ordered CdS₀.₅Se₀.₅ (P3m1), +1.5% strain along [0001], no Poisson relaxation
functional: Stillinger-Weber (force field)
remark: without LO-TO splitting
highest-frequency Γ mode without LO–TO splitting: 359 1/cm